First-principles data

| Crystal | Case | Functional | Remark | Hf 4f7/2 binding energy (referenced to the vacuum level of the adsorbate-free surface, calibrated to one measured line) [eV] |
|---|---|---|---|---|
| amine-functionalized monoclinic HfO2(001) bearing 3.8 bridging NH2 and 3.8 bridging OH groups per square nanometer | surface Hf atom (bonded to 5 O and N, and to O of the adsorbate; 1.2 Å below the adsorbate-free surface's top heavy atom) beside reacted CoCp(CO)2 (turned into C7H7CoNO2 (with NH2 from the slab, on Hf)), coverage 0.95 per nm² | r²SCAN ΔSCF on r²SCAN+rVV10 geometries | its lab check passed, but had no case like this; the surface is metastable, as it has a lower form; its calibration, in a metal, may not carry over; other products may be lower; less sure, as electrons probably drifted into a level that the hole pulls down; less sure for a transition metal in a compound | 20.66 |